Calculated properties

[PBE+D3(BJ)] In3Se2S [Cm]: volume per atom = 28.3 Å3/atom
[PET-OMAD-S (machine-learned potential)] zinc tin nitride (ZnSnN2) [R3m], (0001) biaxial strain, ε = -1%: volume per atom = 13.3 Å3/atom